DFT results

- monoclinic Hf2ZrTiN4 (No. 12), (010) surface plane, 6.3 Å film: DFT-r2SCAN E_surf 2.9 J/m²
- MgAuCu2 (P4/mmm), neutral N interstitial, 32-atom cell, from the pure elements: r2SCAN-L (remark: doubtful: it includes the strain energy of another functional's geometry) formation energy E_f 0.5 eV
- monoclinic Au2Pd3Sn2 (No. 12): r2SCAN+SOC density of states within about 0.2 eV of the Fermi energy 0.300 states/eV per atom
- monoclinic MgSnFeF6 (No. 5): DFT-PBEsol B0 62 GPa
- tetragonal MgNb2Rh3 (No. 123): PET-MAD-S 1.6 (machine-learned potential) heat of formation -0.5 eV per atom
- HfNb2VO8 (Cmmm): mBEEF density of states within about 0.4 eV of the Fermi energy 0.163 states/eV per atom, degree of spin polarisation around EF 96.67 %, maximum spin magnetic moment on a single atom 1.966 μ_B
- hexagonal Sc4GaC2Sb (No. 187), (11-20) surface plane, 8.3 Å film: vdW-DF3-opt2 (remark: doubtful: it includes the strain energy of another functional's geometry) E_surf 1.5 J/m²
- monoclinic PbSn2S2Se (No. 4), neutral Pb-on-Se antisite, 24-atom cell: DFT-PBEsol calculated energy of the lowest unoccupied state relative to the highest occupied state 0.000 eV
- monoclinic silicon (No. 11), (010) surface plane, 7.7 Å film, hydrogen-capped: N12-SX calculated min. direct gap 2.883 eV [expt.: bulk Si (Fd-3m): smallest direct gap = 3.4 eV (300 K)]
- tetragonal Hf4IrAu (No. 123), (110) surface plane, 6.8 Å film: DFT-PBEsol E_surf 2.0 J/m²
- D022 VAl3 (I4/mmm), Ag substituting for V, 1 in 9: PET-OMAD-S (machine-learned potential) substitution energy E_sub 1.5 eV
- monoclinic Zr2TaWC4 (No. 10), neutral Ta-on-W antisite, 32-atom cell, from the pure elements: PET-MAD-S 1.6 (machine-learned potential) formation energy E_f -1.7 eV